HSE06 predicts that Se_S in a sheet of ZrS2 (5.56% Se) has a distance between the outermost atomic planes of 3.064 angstrom, a mean dopant-site bond length (CN = 3) of 2.694 angstrom and a ΔA_atom/A_atom of 0.456 %. r2SCAN predicts that I substituting for Br in a sheet of C3NH5Br (16.7% I) has a distance between the outermost atomic planes of 4.190 angstrom, a mean dopant-site bond length (CN = 3) of 2.446 angstrom and a ΔA_atom/A_atom of 1.365 %. r2SCAN gives Vac_Se× (next to 1 Mo and 2 Nb) in a sheet of NbMo2Se6 (27-atom cell) a distance between the outermost atomic planes of 3.493 angstrom, an average outward displacement of the defect's nearest neighbors of -0.069 angstrom and a largest displacement of a host atom of 0.140 angstrom. r2SCAN predicts that a neutral vanadium-on-bromine antisite (next to 3 V) in a sheet of V2CdBr6 (27-atom cell) (remark: not the ground state; doubtful) has a distance between the outermost atomic planes of 3.344 angstrom, an average outward displacement of the defect's nearest neighbors of -0.363 angstrom and a largest displacement of a host atom of 0.428 angstrom. HSE06 predicts that Br_I in a sheet of AcPtI (25% Br) (remark: doubtful: differences from other cells or methods may come from unequal k-meshes, smearings or other settings) has a distance between the outermost atomic planes of 8.401 angstrom and a ΔA_atom/A_atom of -0.842 %. HSE06 gives Y_In× in a sheet of YInI6 (32-atom cell) a distance between the outermost atomic planes of 3.589 angstrom, an average outward displacement of the defect's nearest neighbors of 0.090 angstrom and a largest displacement of a host atom of 0.119 angstrom. r2SCAN predicts that a neutral S vacancy in a sheet of Ni2Se3S (36-atom cell) has a distance between the outermost atomic planes of 2.793 angstrom, an average outward displacement of the defect's nearest neighbors of 0.093 angstrom and a largest displacement of a host atom of 0.157 angstrom. HSE06 gives Vac_Hf× (next to 5 S and 1 Se) in a sheet of Hf3S3Se2Te (27-atom cell) a distance between the outermost atomic planes of 3.643 angstrom, an average outward displacement of the defect's nearest neighbors of 0.311 angstrom and a largest displacement of a host atom of 1.074 angstrom. r2SCAN predicts that a neutral Pd vacancy (10-fold site) in a sheet of Pd5SnTe2 (32-atom cell) has a distance between the outermost atomic planes of 7.273 angstrom, an average outward displacement of the defect's nearest neighbors of -0.075 angstrom and a largest displacement of a host atom of 0.304 angstrom. HSE06+D3 predicts that a free-standing 2D crystal of H4NBr phase III (2 layers) has a distance between the outermost atomic planes of 7.563 angstrom and an average interlayer spacing of 4.212 angstrom. HSE06 gives Vac_Se× (next to 3 Bi and 2 Sb) in a sheet of Bi2Sb2S3Se3 (30-atom cell) a distance between the outermost atomic planes of 5.226 angstrom, an average outward displacement of the defect's nearest neighbors of -0.060 angstrom and a largest displacement of a host atom of 0.259 angstrom. r²SCAN+D3(BJ) gives a sheet of AgHS [Aem2] (4 layers) a distance between the outermost atomic planes of 21.32 angstrom and an average interlayer spacing of 5.692 angstrom. HSE06 gives Cl_Au× in a sheet of AgAuCl4 (36-atom cell) a distance between the outermost atomic planes of 2.975 angstrom, an average outward displacement of the defect's nearest neighbors of -0.016 angstrom and a largest displacement of a host atom of 0.095 angstrom. r2SCAN gives Vac_Co× in a sheet of AgCoCl3 (20-atom cell) (remark: not the ground state) a distance between the outermost atomic planes of 7.719 angstrom, an average outward displacement of the defect's nearest neighbors of 0.098 angstrom and a largest displacement of a host atom of 0.523 angstrom. r2SCAN predicts that Se_Cu× in a sheet of CuBiSeTe (32-atom cell) has a distance between the outermost atomic planes of 11.23 angstrom, an average outward displacement of the defect's nearest neighbors of 0.159 angstrom and a largest displacement of a host atom of 0.361 angstrom. PBEsol gives Vac_Cl× in a sheet of AsSeCl (36-atom cell) a distance between the outermost atomic planes of 3.224 angstrom, an average outward displacement of the defect's nearest neighbors of -0.062 angstrom and a largest displacement of a host atom of 0.207 angstrom. PBEsol predicts that a neutral Sn vacancy in a sheet of SnTiO3 (30-atom cell) has a distance between the outermost atomic planes of 4.608 angstrom, an average outward displacement of the defect's nearest neighbors of 0.162 angstrom and a largest displacement of a host atom of 1.367 angstrom. PBEsol predicts that vanadium at the titanium position in a sheet of TiBr2 (8.33% V) has a distance between the outermost atomic planes of 3.764 angstrom, a mean dopant-site bond length (CN = 8) of 2.627 angstrom and a ΔA_atom/A_atom of -0.138 %. r2SCAN gives a neutral Cl vacancy in a sheet of RuTlOCl4 (28-atom cell) a distance between the outermost atomic planes of 3.501 angstrom, an average outward displacement of the defect's nearest neighbors of 0.223 angstrom and a largest displacement of a host atom of 0.238 angstrom. r2SCAN gives a neutral Pt vacancy (site 2 of 3) in a sheet of V2Pt3S3Se7 (30-atom cell) a distance between the outermost atomic planes of 3.569 angstrom, an average outward displacement of the defect's nearest neighbors of -0.118 angstrom and a largest displacement of a host atom of 0.792 angstrom. r2SCAN gives Na_Pd× in a sheet of Na2PdCl6 (36-atom cell) a distance between the outermost atomic planes of 3.262 angstrom, an average outward displacement of the defect's nearest neighbors of 0.395 angstrom and a largest displacement of a host atom of 0.408 angstrom. HSE06 gives Pb_Sn (next to 4 S and 2 Se) in a sheet of HfSn2S3Se3 (10% Pb) a distance between the outermost atomic planes of 3.155 angstrom, a mean dopant-site bond length (CN = 6) of 2.715 angstrom and a ΔA_atom/A_atom of 0.458 %. r2SCAN gives Vac_Cd× in a sheet of CdCl2 (36-atom cell) a distance between the outermost atomic planes of 2.930 angstrom, an average outward displacement of the defect's nearest neighbors of 0.033 angstrom and a largest displacement of a host atom of 0.057 angstrom. r2SCAN gives a neutral Se vacancy (next to 1 Mo and 2 Ti) in a sheet of Ti2ZrMoSe8 (24-atom cell) a distance between the outermost atomic planes of 3.228 angstrom, an average outward displacement of the defect's nearest neighbors of 0.387 angstrom and a largest displacement of a host atom of 0.405 angstrom. r2SCAN predicts that Vac_Cl× in a sheet of LaH2Cl (72-atom cell) has a distance between the outermost atomic planes of 7.121 angstrom, an average outward displacement of the defect's nearest neighbors of -0.021 angstrom and a largest displacement of a host atom of 0.070 angstrom. r2SCAN predicts that Al substituting for Sn in a sheet of SnPtSe4 (16.7% Al) has a distance between the outermost atomic planes of 3.025 angstrom, a mean dopant-site bond length (CN = 6) of 2.572 angstrom and a ΔA_atom/A_atom of -1.641 %. r2SCAN predicts that Vac_Se× (site 1 of 2) in a sheet of Mo2SSe2Te (36-atom cell) has a distance between the outermost atomic planes of 3.616 angstrom, an average outward displacement of the defect's nearest neighbors of -0.012 angstrom and a largest displacement of a host atom of 0.104 angstrom. PBEsol gives Tl substituting for Sn in a sheet of SnPS3 (25% Tl) a distance between the outermost atomic planes of 3.653 angstrom, a mean dopant-site bond length (CN = 6) of 3.180 angstrom and a ΔA_atom/A_atom of 0.138 %. PBEsol gives Vac_Cu× in a sheet of Cu2CrS4 (28-atom cell) a distance between the outermost atomic planes of 3.217 angstrom, an average outward displacement of the defect's nearest neighbors of -0.169 angstrom and a largest displacement of a host atom of 0.747 angstrom. r2SCAN predicts that Vac_Hf× (site 1 of 4) in a sheet of Hf4TiSSe9 (30-atom cell) has a distance between the outermost atomic planes of 3.598 angstrom. r2SCAN gives a neutral Mn-on-Cr antisite in a sheet of CrMnSe4 (36-atom cell) a distance between the outermost atomic planes of 2.973 angstrom, an average outward displacement of the defect's nearest neighbors of -0.032 angstrom and a largest displacement of a host atom of 0.034 angstrom. r2SCAN predicts that Va_S× (next to 1 Nb and 2 V) in a sheet of VMoNbS6 (27-atom cell) has a distance between the outermost atomic planes of 3.196 angstrom, an average outward displacement of the defect's nearest neighbors of 0.179 angstrom and a largest displacement of a host atom of 0.586 angstrom.